First-principles data

PBEsol+DMFT at 600 K, paramagnetic run on post-spinel NaRu2O4, double counting: following, bands: pbesol, kelvin: 600 finished: theoretical paramagnetic-phase band gap from dynamical mean-field theory = 0.0 eV, ratio of the DMFT effective mass to the band mass = 1.74, linear specific-heat coefficient γ (DMFT, per f.u.) = 25.0 mJ/(mol K²), largest long-time local moment (z component, paramagnetic DMFT) = 0.73 μB, largest single-axis instantaneous local moment from dynamical mean-field theory = 1.65 μB
PBEsol+DMFT at 600 K with a fixed double counting, paramagnetic run on CdTi2S4 [Fd-3m], double counting: fixed, bands: pbesol, kelvin: 600 finished: theoretical paramagnetic-phase band gap from dynamical mean-field theory = 0.0 eV, ratio of the DMFT effective mass to the band mass = 1.80, linear specific-heat coefficient γ (DMFT, per f.u.) = 32.8 mJ/(mol K²), largest long-time local moment (z component, paramagnetic DMFT) = 0.62 μB, largest single-axis instantaneous local moment from dynamical mean-field theory = 1.54 μB
PBEsol+DMFT at 600 K with a fixed double counting, paramagnetic run on Ti4FeC3 [Pmma], double counting: fixed, bands: pbesol, kelvin: 600 finished: theoretical paramagnetic-phase band gap from dynamical mean-field theory = 0.0 eV, ratio of the DMFT effective mass to the band mass = 1.84, linear specific-heat coefficient γ (DMFT, per f.u.) = 18.7 mJ/(mol K²), largest long-time local moment (z component, paramagnetic DMFT) = 1.31 μB, largest single-axis instantaneous local moment from dynamical mean-field theory = 2.19 μB
r2SCAN+DMFT at 600 K, paramagnetic run on Ba2RuNbO6 [I4_1/amd], double counting: following, bands: r2scan, kelvin: 600 finished: theoretical paramagnetic-phase band gap from dynamical mean-field theory = 0.0 eV, largest long-time local moment (z component, paramagnetic DMFT) = 0.54 μB, largest single-axis instantaneous local moment from dynamical mean-field theory = 1.35 μB
r2SCAN+DMFT at 600 K with a fixed double counting, paramagnetic run on Ni2Pd7Sb [C2/m], double counting: fixed, bands: r2scan, kelvin: 600 finished: theoretical paramagnetic-phase band gap from dynamical mean-field theory = 0.0 eV, largest long-time local moment (z component, paramagnetic DMFT) = 0.70 μB, largest single-axis instantaneous local moment from dynamical mean-field theory = 1.05 μB
PBEsol+DMFT at 600 K with a fixed double counting, paramagnetic run on CaMn4C3 [P4/mmm], double counting: fixed, bands: pbesol, kelvin: 600 finished: theoretical paramagnetic-phase band gap from dynamical mean-field theory = 0.0 eV, ratio of the DMFT effective mass to the band mass = 2.37, linear specific-heat coefficient γ (DMFT, per f.u.) = 49.0 mJ/(mol K²), largest long-time local moment (z component, paramagnetic DMFT) = 1.06 μB, largest single-axis instantaneous local moment from dynamical mean-field theory = 2.18 μB
PBEsol+DMFT at 600 K with a fixed double counting, paramagnetic run on HfCoP [Pnma] finished: theoretical paramagnetic-phase band gap from dynamical mean-field theory = 0.0 eV, ratio of the DMFT effective mass to the band mass = 1.20, linear specific-heat coefficient γ (DMFT, per f.u.) = 0.6 mJ/(mol K²), largest single-axis instantaneous local moment from dynamical mean-field theory = 1.37 μB, largest long-time local moment (z component, paramagnetic DMFT) = 0.00 μB
r2SCAN+DMFT at 600 K with a fixed double counting, paramagnetic run on YMnC2 [Amm2], double counting: fixed, bands: r2scan, kelvin: 600 finished: theoretical paramagnetic-phase band gap from dynamical mean-field theory = 0.0 eV, largest long-time local moment (z component, paramagnetic DMFT) = 0.72 μB, largest single-axis instantaneous local moment from dynamical mean-field theory = 2.07 μB